Calculated properties

* the aqueous equilibrium [Zn(H2O)6]²⁺ + C3H3NS ⇌ [Zn(C3H3NS)(H2O)5]²⁺ + H2O, ligand, in any protonation state: thiazole: r2SCAN-D4/SMD//B3LYP-D4 with 12 explicit outer waters (remark: the same calculation in ωB97M-V/SMD missed its lab check; the method's mean absolute error on like measurements is 1.9 log units) log K for binding at 25 °C 3.1
* α-cristobalite SiO2(101) with 4.9 Cl per nm², reaction Cl* + SiMe3(NMe2) → NMe2* + SiMe3Cl (SiMe3(NMe2) = (dimethylamino)trimethylsilane), 1.63 nm² cell: r2SCAN+rVV10 (remark: this method missed its lab check on barriers) activation energy Ea referenced to the adsorbed state 1.61 eV, transition-state level, with the zero of energy at the separated reactants 1.20 eV